crystal & system & method & remark & result \\
\hline
Al$_2$O$_3$/As-terminated In$_{0.5}$Ga$_{0.5}$As(001) & As dangling bond (backed by one Al, one Ga and one In) with added OH (charge -1; spin moment 1 μB; 0.1 Å into the In0.5Ga0.5As from the interface; nearest its centre are H at 1.2 Å, O at 1.3 Å and Al at 1.7 Å) in a stack & PBEsol on HSE06 geometries & atoms' shifts narrowly missed their lab check; one small model of the interface; the alloy is an ordered stand-in; the passivant doesn't stay bonded at the defect; the defect has rebonded away from its first site & initial-state As 3d binding-energy shift caused by the defect (one atom 5.4 Å from the defect's centre) 0.52 eV \\
In vacancy near the Al$_2$O$_3$/InP(001) interface with In termination & site 0.2 Å inside InP from interface 1, where the upper (001) face of InP, terminated by cations, meets Al$_2$O$_3$, with 3 O and 2 P nearest neighbours & HSE06 & one site in one model; includes a wider rearrangement of the stack; not converged with the cell's size; a charge may be bound only by the small cell; this method missed its lab check & effective correlation energy U (charge -1) -1.24 eV; effective correlation energy U (charge -2) 1.32 eV \\
the reaction SiH3N(CH3)2* → SiH2N(CH3)2* + H* on Si-terminated NiSi2(111) precovered with 8.7 Cl per nm² & 1.15 nm² cell & harmonic transition-state theory on r2SCAN+rVV10//rev-vdW-DF2 & the same calculation in rev-vdW-DF2 missed its lab check on clean surfaces' barriers; the surface itself rearranges; the layer rearranges into a higher form than its reference, and a lower one may exist; may be too fast, as any rise to the separated fragments isn't counted & log10 of the forward rate constant in s⁻¹ (200 °C) -2.9; log10 of the forward rate constant in s⁻¹ (300 °C) -0.4; log10 of the forward rate constant in s⁻¹ (400 °C) 1.4; log10 of the reaction probability per collision from the gas (300 °C, if the layer doesn't block it) -13.6 \\
6-atom Mg cluster on the bare TiN(100) surface & without surface reaction & r2SCAN+rVV10 & this method missed its lab check; a larger cell may hold a lower, longer shape & energy of the heaped or upright form less the flat-lying form 0.59 eV \\
hydroxylated α-Al$_2$O$_3$(0001) with a bridging OH density of 15.3 nm⁻² & band of the scissor of CH2 bonded to two C (one mode per cell) at the reacting site after the step O-H* + Ru(EtCp)2 → O-Ru(EtCp)* + EtCpH, cell covering 1.4 square nanometres & r2SCAN+rVV10 & such values missed their lab check in r2SCAN+rVV10; the product may have lower forms & harmonic wavenumber 1455 cm-1 \\
3C-SiC(001)-2×1 with H on all other surface sites & reaction Br* + H* → HBr(g) (recombinative desorption) at the two atoms of one dimer (Si-Br and Si-H), cell cross-section 1.52 nm² parallel to the surface & RPBE//r2SCAN+rVV10 & r2SCAN+rVV10 missed its lab check on barriers; no saddle was found & activation barrier 3.13 eV \\
reaction Co(CH2CHCH2)(CO)3(g) + 1/6 (CH3)2NNH2(g) → Co(s) + 3/2 CH2CCH2(g) + 3/2 CO2(g) + 1/3 HCN(g) & - & ωB97M(2) with measured sublimation enthalpies & the same calculation in ωB97M-V missed its lab check & reaction enthalpy at 298 K 3.77 eV \\
α-quartz SiO2(10-10) with 7.6 vicinal silanols per nm² & band of the O-H stretch of hydrogen-bonded OH bonded to Si (3 modes per cell) at the reacting site before the step O-H* + HfCl4 → O-HfCl3* + HCl, 1.3 nm² cell & r2SCAN+rVV10 & such values missed their lab check in r2SCAN+rVV10; rough for a hydrogen-bonded group & anharmonic wavenumber (Morse estimate) 3157 cm-1 \\
Cu at the Σ3 (112)[1-10] symmetric tilt grain boundary (coherent twin) in bcc W & substituting for W, 1.36 solute atoms per nm² & PBEsol + spin-orbit coupling + Landauer transport & the same calculation in r2SCAN missed its lab check on pure metals' clean boundaries; the functionals differ widely on the added resistance; may not be converged & specific resistance added to the clean boundary's 0.080 fΩ m²; specific resistance 1.27 fΩ m²; mean electron reflection probability 49.9 %; Landauer conductance per area 0.3919 ×10¹⁵ S/m² \\
fluorinated bixbyite In$_2$O$_3$(111), with 10.1 F per nm² & etch step *InF3 + HF(g) → *InF3-F + H (on 1 O) (HF splitting its H-F bond), at a site with one In that starts bonded to O at 2.09, O at 2.17, O at 2.29, F at 2.11, F at 2.16 and F at 2.24 Å, 1.78 nm² cell & r2SCAN+rVV10 & a surface atom is also pulled from its site; the surface has many forms, and lower ones may exist & length of the new In-F bond in the product 1.98 Å \\
Zr in place of one Mo atom 0.7 Å below the stepped Mo(321) surface & - & rev-vdW-DF2 & this method missed its lab check on pure metals & substitution energy (Zr taken from solid Zr, Mo returned to solid Mo) -1.06 eV; segregation energy (from the like site 4.0 Å deep, negative if this site is favored) -0.85 eV \\
the gas-phase ligand exchange Ti(CH3)Cl3 + Al(C2H5)3 → Ti(C2H5)(CH3)Cl2 + Al(C2H5)2Cl & - & PBE0-D3(BJ) on a saddle from the learned potential OrbMol-v2 & not checked against measurements; DFT didn't confirm this saddle & transition-state electronic energy relative to the separated reactants (singlet path, step 2 of 2) -24.9 kJ/mol \\